Calculated properties

AlGa$_7$Se$_8$ (P3m1); rSCAN; CBM effective mass: 0.43 m_e
C$_6$H$_{18}$BGaO (P2$_1$/c), at 1 GPa; rVV10; CBM effective mass: 0.89 m_e
Cs$_3$HO$_4$S (P$\bar{4}$3m), [111] axis strained by +2%, remaining dimensions unchanged; HSE06; CBM effective mass: 0.55 m_e
AsGa$_5$Sb$_4$ (I$\bar{4}$); r²SCAN; CBM effective mass: 0.03 m_e
As$_4$Ga$_4$HgS (R3m), -2.4% isotropic strain within the (10$\bar{1}$0) plane; PBEsol; CBM effective mass: 0.04 m_e
CdI2-type S$_2$Si, under +4.5% shear between [0001] and [11$\bar{2}$0]; HSE06+D3; CBM effective mass: 0.37 m_e
As$_7$O$_{12}$Sb (P1); TASK; CBM effective mass: 1.22 m_e
CdPb$_3$SSe$_3$ (Imm2), uniaxial strain ∥ [100]: +2%; mTASK; CBM effective mass: 0.36 m_e
C$_{24}$H$_{14}$N$_2$O$_2$Se$_2$ (P2$_1$/c); rVV10 (remark: doubtful: two programs disagree under rVV10); CBM effective mass: 3.67 m_e
CuAl2S3I (Cm); HSE06 (remark: doubtful); CBM effective mass: 0.51 m_e
Al$_4$Br$_6$CO (R3m), same cell size and shape as CAl$_4$Cl$_6$O; rVV10; CBM effective mass: 0.95 m_e
monoclinic Y2O3 (C2/m), at 20 GPa; GLLB-SC (remark: doubtful); CBM effective mass: 1.38 m_e